crystal & symmetry & system & method & remark & result \\
\hline
Nb7P4 & C2/m & r2SCAN structure, axes b < c < a & r²SCAN + Boltzmann transport with a constant relaxation time & this method missed its lab check on Hall coefficients for a constant mean free path & ordinary R$_H$ at 295 K (low-field limit, directional average, negative if electron-like) -4.68 ×10⁻¹⁰ m³/C \\
La$_3$Ta$_2$N$_6$ & #139 & r2SCAN-optimized geometry & HSE06 + Boltzmann transport with a constant mean free path & the same calculation in r2SCAN missed its lab check; so anisotropic that a polycrystal's value can lie far from the mean; numerically unsure, as it hardly conducts in one direction & normal Hall coefficient at 295 K (low field along a, negative for n-type conduction) -7.95 ×10⁻¹⁰ m³/C; weak-field ordinary Hall constant at 295 K for a c-axis field (positive if hole-like) -12.8 ×10⁻¹⁰ m³/C; ordinary R$_H$ at 295 K (low-field limit, directional average, negative if electron-like) -9.55 ×10⁻¹⁰ m³/C \\
LuMo$_6$Se$_8$ Chevrel phase & - & r2SCAN-optimized geometry & r²SCAN + Boltzmann transport with a constant relaxation time & this method missed its lab check on Hall coefficients for a constant mean free path; the mean Hall coefficient's sign depends on the scattering that is assumed; so anisotropic that a polycrystal's value can lie far from the mean & normal Hall coefficient at 295 K (low field along a, negative for n-type conduction) 13.4 ×10⁻¹⁰ m³/C; weak-field ordinary Hall constant at 295 K for a c-axis field (positive if hole-like) -9.37 ×10⁻¹⁰ m³/C; ordinary R$_H$ at 295 K (low-field limit, directional average, negative if electron-like) 5.79 ×10⁻¹⁰ m³/C \\
EuGe2-type calcium disilicide & - & - & PBEsol + Boltzmann transport with electron-phonon scattering & the same calculation in r2SCAN missed its lab check on Hall coefficients for a constant mean free path; the functionals disagree on the Hall coefficient's sign & normal Hall coefficient at 295 K (low field along a, negative for n-type conduction) 1.49 ×10⁻¹⁰ m³/C; weak-field ordinary Hall constant at 295 K for a c-axis field (positive if hole-like) -4.62 ×10⁻¹⁰ m³/C; ordinary R$_H$ at 295 K (low-field limit, directional average, negative if electron-like) -0.548 ×10⁻¹⁰ m³/C; phonon-limited Hall mobility at 295 K from direction-averaged transport coefficients 2.6 cm2/V·s \\
Pd$_2$PbBi & #8 & r²SCAN geometry, c < a < b setting & r²SCAN + Boltzmann transport with a constant mean free path & this method missed its lab check; the mean Hall coefficient's sign depends on the scattering that is assumed; the bands' parts of the mean Hall coefficient nearly cancel, so unequal scattering could change even its sign & ordinary R$_H$ at 295 K (low-field limit, directional average, negative if electron-like) 0.270 ×10⁻¹⁰ m³/C \\
ZrIr & #63 & DFT-r2SCAN optimised structure, a$_0$ < c$_0$ < b$_0$ & LAK + Boltzmann transport with a constant relaxation time & the same calculation in r2SCAN missed its lab check on Hall coefficients for a constant mean free path; a component's sign depends on the scattering that is assumed; so anisotropic that a polycrystal's value can lie far from the mean & normal Hall coefficient at 295 K (low field along a, negative for n-type conduction) 15.5 ×10⁻¹⁰ m³/C; ordinary low-field Hall coefficient R$_H$ for B ∥ b at 295 K (negative for electrons) -0.204 ×10⁻¹⁰ m³/C; weak-field ordinary Hall constant at 295 K for a c-axis field (positive if hole-like) 2.30 ×10⁻¹⁰ m³/C; ordinary R$_H$ at 295 K (low-field limit, directional average, negative if electron-like) 5.88 ×10⁻¹⁰ m³/C \\
KIn$_4$ & #139 & r2SCAN-optimized geometry & PBEsol + Boltzmann transport with a constant mean free path & the same calculation in r2SCAN missed its lab check; the mean Hall coefficient's sign depends on the scattering that is assumed; so anisotropic that a polycrystal's value can lie far from the mean & normal Hall coefficient at 295 K (low field along a, negative for n-type conduction) 2.12 ×10⁻¹⁰ m³/C; weak-field ordinary Hall constant at 295 K for a c-axis field (positive if hole-like) 2.66 ×10⁻¹⁰ m³/C; ordinary R$_H$ at 295 K (low-field limit, directional average, negative if electron-like) 2.30 ×10⁻¹⁰ m³/C \\
La$_2$Rh$_7$ & #166 & r2SCAN-optimized geometry & HSE06 + Boltzmann transport with a constant relaxation time & the same calculation in r2SCAN missed its lab check on Hall coefficients for a constant mean free path; so anisotropic that a polycrystal's value can lie far from the mean & normal Hall coefficient at 295 K (low field along a, negative for n-type conduction) -0.714 ×10⁻¹⁰ m³/C; weak-field ordinary Hall constant at 295 K for a c-axis field (positive if hole-like) 1.45 ×10⁻¹⁰ m³/C; ordinary R$_H$ at 295 K (low-field limit, directional average, negative if electron-like) 0.008 ×10⁻¹⁰ m³/C \\
SrSn & #63 & r²SCAN geometry, c < a < b setting & r²SCAN + Boltzmann transport with a constant mean free path & this method missed its lab check; the mean Hall coefficient's sign depends on the scattering that is assumed; so anisotropic that a polycrystal's value can lie far from the mean & normal Hall coefficient at 295 K (low field along a, negative for n-type conduction) -19.5 ×10⁻¹⁰ m³/C; ordinary low-field Hall coefficient R$_H$ for B ∥ b at 295 K (negative for electrons) 6.82 ×10⁻¹⁰ m³/C; weak-field ordinary Hall constant at 295 K for a c-axis field (positive if hole-like) -6.98 ×10⁻¹⁰ m³/C; ordinary R$_H$ at 295 K (low-field limit, directional average, negative if electron-like) -6.55 ×10⁻¹⁰ m³/C \\
MnP-type molybdenum monoarsenide & - & r²SCAN geometry, b < a < c setting & r²SCAN with spin–orbit coupling + Boltzmann transport with a constant relaxation time & the same calculation in r2SCAN missed its lab check on Hall coefficients for a constant mean free path & normal Hall coefficient at 295 K (low field along a, negative for n-type conduction) -2.18 ×10⁻¹⁰ m³/C; ordinary low-field Hall coefficient R$_H$ for B ∥ b at 295 K (negative for electrons) -4.75 ×10⁻¹⁰ m³/C; weak-field ordinary Hall constant at 295 K for a c-axis field (positive if hole-like) 3.27 ×10⁻¹⁰ m³/C; ordinary R$_H$ at 295 K (low-field limit, directional average, negative if electron-like) -1.22 ×10⁻¹⁰ m³/C \\
SrSn$_3$ & #166 & r2SCAN-optimized geometry & r²SCAN with spin–orbit coupling + Boltzmann transport with a constant mean free path & the same calculation in r2SCAN missed its lab check & normal Hall coefficient at 295 K (low field along a, negative for n-type conduction) 6.90 ×10⁻¹⁰ m³/C; weak-field ordinary Hall constant at 295 K for a c-axis field (positive if hole-like) 4.24 ×10⁻¹⁰ m³/C; ordinary R$_H$ at 295 K (low-field limit, directional average, negative if electron-like) 6.01 ×10⁻¹⁰ m³/C \\
famatinite-type Cu$_3$AsSe$_4$ & - & r2SCAN-optimized geometry & r²SCAN with spin–orbit coupling + Boltzmann transport with a constant relaxation time & the same calculation in r2SCAN missed its lab check on Hall coefficients for a constant mean free path; a component's sign depends on the scattering that is assumed & normal Hall coefficient at 295 K (low field along a, negative for n-type conduction) -1.35 ×10⁻¹⁰ m³/C; weak-field ordinary Hall constant at 295 K for a c-axis field (positive if hole-like) -8.11 ×10⁻¹⁰ m³/C; ordinary R$_H$ at 295 K (low-field limit, directional average, negative if electron-like) -3.60 ×10⁻¹⁰ m³/C \\
L21 Cu$_2$ScAl & - & r2SCAN-optimized geometry & HSE06 + Boltzmann transport with a constant relaxation time & the same calculation in r2SCAN missed its lab check on Hall coefficients for a constant mean free path & ordinary Hall coefficient for ω$_{cτ}$ ≪ 1 at 295 K (R$_H$ < 0 for electrons) 0.239 ×10⁻¹⁰ m³/C \\
Sr2Nb5O9 & P4/mmm & r2SCAN structure & r²SCAN with spin–orbit coupling + Boltzmann transport with a constant relaxation time & the same calculation in r2SCAN missed its lab check on Hall coefficients for a constant mean free path; so anisotropic that a polycrystal's value can lie far from the mean & normal Hall coefficient at 295 K (low field along a, negative for n-type conduction) -6.43 ×10⁻¹⁰ m³/C; weak-field ordinary Hall constant at 295 K for a c-axis field (positive if hole-like) -2.94 ×10⁻¹⁰ m³/C; ordinary R$_H$ at 295 K (low-field limit, directional average, negative if electron-like) -5.27 ×10⁻¹⁰ m³/C \\
Ba2Bi3 & Immm & r2SCAN structure, axes a < b < c & HSE06 + Boltzmann transport with a constant mean free path & the same calculation in r2SCAN missed its lab check; without dispersion, so weakly bound layers or chains may lie too far apart; a component's sign depends on the scattering that is assumed; so anisotropic that a polycrystal's value can lie far from the mean & normal Hall coefficient at 295 K (low field along a, negative for n-type conduction) -1.62 ×10⁻¹⁰ m³/C; ordinary low-field Hall coefficient R$_H$ for B ∥ b at 295 K (negative for electrons) 29.3 ×10⁻¹⁰ m³/C; weak-field ordinary Hall constant at 295 K for a c-axis field (positive if hole-like) 5.63 ×10⁻¹⁰ m³/C; ordinary R$_H$ at 295 K (low-field limit, directional average, negative if electron-like) 11.1 ×10⁻¹⁰ m³/C \\
Pt$_7$Cu & #225 & r2SCAN-optimized geometry & LAK + Boltzmann transport with a constant mean free path & the same calculation in r2SCAN missed its lab check; the mean Hall coefficient's sign depends on the scattering that is assumed & ordinary Hall coefficient for ω$_{cτ}$ ≪ 1 at 295 K (R$_H$ < 0 for electrons) 0.130 ×10⁻¹⁰ m³/C \\
HfNi4As2 & P42/mnm & r2SCAN structure & r²SCAN + Boltzmann transport with a constant relaxation time & this method missed its lab check on Hall coefficients for a constant mean free path & normal Hall coefficient at 295 K (low field along a, negative for n-type conduction) 1.19 ×10⁻¹⁰ m³/C; weak-field ordinary Hall constant at 295 K for a c-axis field (positive if hole-like) 2.83 ×10⁻¹⁰ m³/C; ordinary R$_H$ at 295 K (low-field limit, directional average, negative if electron-like) 1.74 ×10⁻¹⁰ m³/C \\
Na$_3$Cu$_4$S$_4$ & #55 & r²SCAN geometry, c < a < b setting & HSE06 + Boltzmann transport with a constant relaxation time & the same calculation in r2SCAN missed its lab check on Hall coefficients for a constant mean free path; the mean Hall coefficient's sign depends on the scattering that is assumed; so anisotropic that a polycrystal's value can lie far from the mean; numerically unsure, as it hardly conducts in one direction & normal Hall coefficient at 295 K (low field along a, negative for n-type conduction) -0.115 ×10⁻¹⁰ m³/C; ordinary low-field Hall coefficient R$_H$ for B ∥ b at 295 K (negative for electrons) -3.27 ×10⁻¹⁰ m³/C; weak-field ordinary Hall constant at 295 K for a c-axis field (positive if hole-like) 173 ×10⁻¹⁰ m³/C; ordinary R$_H$ at 295 K (low-field limit, directional average, negative if electron-like) 56.4 ×10⁻¹⁰ m³/C \\
SrPdAs & #194 & r2SCAN-optimized geometry & r²SCAN + Boltzmann transport with a constant mean free path & this method missed its lab check; so anisotropic that a polycrystal's value can lie far from the mean & normal Hall coefficient at 295 K (low field along a, negative for n-type conduction) 8.78 ×10⁻¹⁰ m³/C; weak-field ordinary Hall constant at 295 K for a c-axis field (positive if hole-like) 4.88 ×10⁻¹⁰ m³/C; ordinary R$_H$ at 295 K (low-field limit, directional average, negative if electron-like) 7.48 ×10⁻¹⁰ m³/C \\
Ti$_3$AuH$_3$ & #223 & r2SCAN-optimized geometry & r²SCAN + Boltzmann transport with a constant mean free path & this method missed its lab check & ordinary Hall coefficient for ω$_{cτ}$ ≪ 1 at 295 K (R$_H$ < 0 for electrons) 3.63 ×10⁻¹⁰ m³/C \\
AuAl & #11 & r²SCAN geometry, b < a < c setting & PBEsol + Boltzmann transport with a constant relaxation time & the same calculation in r2SCAN missed its lab check on Hall coefficients for a constant mean free path; a component's sign depends on the scattering that is assumed; so anisotropic that a polycrystal's value can lie far from the mean & ordinary R$_H$ at 295 K (low-field limit, directional average, negative if electron-like) 0.112 ×10⁻¹⁰ m³/C \\
Li$_2$PdGa & #216 & r2SCAN-optimized geometry & r²SCAN + Boltzmann transport with a constant relaxation time & this method missed its lab check on Hall coefficients for a constant mean free path; the mean Hall coefficient's sign depends on the scattering that is assumed & ordinary Hall coefficient for ω$_{cτ}$ ≪ 1 at 295 K (R$_H$ < 0 for electrons) 0.551 ×10⁻¹⁰ m³/C \\
YCu$_4$In & #216 & r2SCAN-optimized geometry & r²SCAN with spin–orbit coupling + Boltzmann transport with a constant relaxation time & the same calculation in r2SCAN missed its lab check on Hall coefficients for a constant mean free path; its Fermi surface is small, so slight doping could change this greatly & ordinary Hall coefficient for ω$_{cτ}$ ≪ 1 at 295 K (R$_H$ < 0 for electrons) -422 ×10⁻¹⁰ m³/C \\
gamma′-Cu$_3$Al & - & DFT-r2SCAN optimised structure, a$_0$ < c$_0$ < b$_0$ & PBEsol + Boltzmann transport with a constant relaxation time & the same calculation in r2SCAN missed its lab check on Hall coefficients for a constant mean free path & normal Hall coefficient at 295 K (low field along a, negative for n-type conduction) 1.34 ×10⁻¹⁰ m³/C; ordinary low-field Hall coefficient R$_H$ for B ∥ b at 295 K (negative for electrons) 0.073 ×10⁻¹⁰ m³/C; weak-field ordinary Hall constant at 295 K for a c-axis field (positive if hole-like) 0.189 ×10⁻¹⁰ m³/C; ordinary R$_H$ at 295 K (low-field limit, directional average, negative if electron-like) 0.533 ×10⁻¹⁰ m³/C \\